First-principles data

HfTaSe$_4$ in P2/m, no. 10, +2.4% (100) biaxial strain; PBE+D3(BJ); unit-cell parameter a 6.033 Å; unit-cell edge length b 3.648 Å; lattice constant c 6.344 Å; ρ$_{calc}$ 8.032 g/cm3; average distance from each atom to its closest neighbor 2.628 Å; shortest bond length from Se to its first coordination sphere 2.615 Å
InSbCl3I3 in P3, on the lattice of BiSbCl3I3; r2SCAN+D3(BJ); calculated min. direct gap 2.543 eV
Ag$_6$BiSbSe$_6$ in R3, no. 146; GGA-PBE; unit-cell parameter a 11.86 Å; lattice constant c 8.901 Å; ρ$_{calc}$ 6.675 g/cm3; average distance from each atom to its closest neighbor 2.618 Å; shortest bond length from Ag to its first coordination sphere 2.601 Å; maximum distance from Ag to its first-shell neighbors 3.296 Å
TiZr$_5$N$_6$ in P$\bar{6}$m2, no. 187; optB88-vdW (remark: doubtful: it includes the strain energy of another functional's geometry); formation energy from the elements -1.92 eV per atom
Li2CoSnS4 in Fmm2; HSEsol; net magnetization 0.00 Bohr magnetons per atom
C16 Zr$_2$Rh; r²SCAN; atomic volume 19.9 Å^3/atom
ordered Sr$_{0.5}$Ca$_{0.5}$ZrO$_3$ in P4/mmm, no. 123; rigid-ion Morse (force field); lowest optical phonon frequency at Γ (imaginary shown as negative) -84.71 cm-1
KLaTi$_2$O$_6$ in Amm2, no. 38; GGA-PBEsol; unit-cell parameter a 7.812 Å; unit-cell edge length b 5.501 Å; lattice constant c 5.501 Å; ρ$_{calc}$ 5.194 g/cm3; average distance from each atom to its closest neighbor 2.088 Å
Li$_3$Sn$_2$Bi$_2$ in C2/m, no. 12; PET-MAD-S 1.6 (machine-learned potential); atomic volume 25.6 Å^3/atom
In3Te2S in I4/mmm, at 1.5 GPa; GGA-PBEsol; atomic volume 26.2 Å^3/atom
ScB$_3$N$_4$ in P$\bar{4}$3m, no. 215; MACE-MPA-0 (machine-learned potential); formation energy from the elements -0.68 eV per atom
CsCl-type TlI in Pm$\bar{3}$m, no. 221; GGA-PBE; ρ$_{calc}$ 7.038 g/cm3; average distance from each atom to its closest neighbor 3.703 Å; unit-cell parameter a 4.276 Å; mean bond length between the Tl site and its 8 nearest neighbours 3.703 Å [observed: density 7.45 g/cm³ (cubic, calculated from crystal structure), a = 4.21 Å (CsCl type)]
MnSeTe in P2$_1$/c, no. 14, uniaxial strain ∥ [001]: -1.2%; GGA-PBEsol; maximum distance from Te to its first-shell neighbors 2.841 Å; mean lateral strain ε$_{lat}$ 0.143 %
HfMoSi in Ima2, no. 46; PET-OMAD-S (machine-learned potential) (remark: without LO-TO splitting); maximum zone-center phonon frequency (no LO-TO splitting) 381 cm-1
GeBi$_3$SbS$_7$ in P3m1, no. 156; GGA-PBEsol; orientationally averaged effective hole mass (harmonic average) 0.370 mₑ
MnSeO5 in C2/c; PBE+U; atomic volume 13.3 Å^3/atom
H$_2$PbMoO$_6$ in R$\bar{3}$, no. 148; PET-OMAD-S (machine-learned potential); lowest optical phonon frequency at Γ (imaginary shown as negative) -1377 cm-1
Ta3VO10 in Pm, at 5 GPa; HSE; calculated bandgap energy 3.01 eV
CsCuCl$_3$ in C222$_1$, no. 20, +0.5% (001) biaxial strain; HSE; calculated min. direct gap 0.814 eV [observed: CsCuCl3 (hexagonal, P6122): optical gap 2.2 eV (film, 298 K, direct, UV-Vis Tauc plot)]
Bi$_4$SbO$_4$I in C2/m, no. 12; r²SCAN; mean bond length between the Sb site and its 4 nearest neighbours 3.178 Å
ordered PtNiSi$_{0.5}$Ge$_{1.5}$ in Pm, no. 6; LAK (remark: doubtful: it includes the strain energy of another functional's geometry); formation energy from the elements -0.32 eV per atom
orthorhombic NiNdMg4 in Cmmm, No. 65; GGA-PBE; unit-cell parameter a 13.48 Å; unit-cell edge length b 20.15 Å; lattice constant c 3.939 Å
Ti$_2$IrNi in Fm$\bar{3}$m, no. 225; PET-OMat-S (machine-learned potential); atomic volume 14.4 Å^3/atom
PbZn3S4 in R3m; PET-OMAD-S (machine-learned potential); atomic volume 22.1 Å^3/atom